Simulation summary

vdW-DF-C09 gives the neutral point defect Va<sub>O</sub> in WK<sub>3</sub>O<sub>3</sub>F<sub>3</sub> [R3, rhombohedral] (30-atom cell, from the pure elements) (remark: doubtful: it includes the strain energy of another functional's geometry) a formation energy of 5.61 eV. hybrid DFT (HSE06) predicts that SnGeTa2O6 [C2] (remark: doubtful: it includes the strain energy of another functional's geometry) has an excess enthalpy over a mechanical mixture of C2 SnTaO<sub>3</sub> and C2 GeTaO<sub>3</sub> of -6.591 meV/atom.